First-principles data

Formula	Symmetry	System	Functional	Remark	Result	measured
monoclinic OsInO$_4$	P2$_1$/c	-	rev-vdW-DF2	doubtful: it includes the strain energy of another functional's geometry	formation energy -1.3 eV per atom	-
trigonal AlSiTe$_3$	P$\bar{3}$1m	-	SCAN	doubtful: it includes the strain energy of another functional's geometry	formation energy -0.3 eV per atom	-
LaYFe2Ge2Si4	Amm2	-	r2SCAN	-	formation energy -0.5 eV per atom	-
tetragonal ScPtLi$_2$	P4/mmm	at 10 gigapascals	PBEsol+SOC	-	density of states within about 0.2 eV of the Fermi level 0.597 states/eV per atom	-
monoclinic Ti$_3$VCr$_2$N$_6$	C2/m	-	LDA	doubtful	magnetic moment 0.2 μB per atom	-
orthorhombic BaCa	Pmmn	-	PET-OMAD-S (machine-learned potential)	-	volume 48 Å³ per atom	-
tetragonal KSr$_2$Nb$_3$O$_{10}$	P4/mmm	-	r2SCAN+D3(BJ)-ATM	-	volume 15 Å³ per atom	-
tetragonal ScGa$_4$N$_5$	I4/m	-	PET-MAD-S 1.6 (machine-learned potential)	-	volume 10 Å³ per atom	-
hexagonal YScB$_4$	P6/mmm	-	PET-OMat-S (machine-learned potential)	-	volume 11 Å³ per atom	-
polar orthorhombic hafnium oxide	Pca2$_1$	at 5 gigapascals	DSH	-	calculated smallest direct gap 7.218 eV	HfO2 (phase not stated) at ambient pressure: smallest direct gap = 5.9 eV
Cs₂KAlCl₆	Fm3̄m, cubic	-	r2SCAN	-	lowest optical phonon at the zone centre (negative if imaginary) 32.81 cm⁻¹; mean electronic relative permittivity 2.593; long-wavelength refractive index (mean over directions) 1.610; birefringence (extraordinary less ordinary index) 0.000	-
Ta3AsP2	P-6m2	-	HSE06	-	lowest optical phonon at the zone centre (negative if imaginary) 130.2 cm⁻¹	-
Cd2Hg2SeTe3	P3m1	-	MACE-MPA-0 (machine-learned potential)	-	shear modulus (Hill average) 12.18 GPa; Young's modulus (Hill average) 32.72 GPa; elastic constant C11 53.61 GPa; elastic constant C12 31.25 GPa; elastic constant C13 21.09 GPa; elastic constant C33 58.27 GPa	-
cubic Zn$_6$SnO$_8$	Fm$\bar{3}$m	-	PBEsol	without LO-TO splitting	highest zone-center phonon 578 cm⁻¹	-
rhombohedral Ga$_5$P$_3$Sb$_2$	R3m	uniaxial [11$\bar{2}$0] strain of +1.6%	HISS	-	calculated smallest direct gap 0.679 eV; energy relative to the unstrained cell 2.783 meV/atom; uniaxial stress, positive in tension 2.280 GPa	-
CsLaIn2I6	R3	-	PBEsol	-	lowest optical phonon at the zone centre (negative if imaginary) 19.56 cm⁻¹; mean electronic relative permittivity 4.711; long-wavelength refractive index (mean over directions) 2.171	-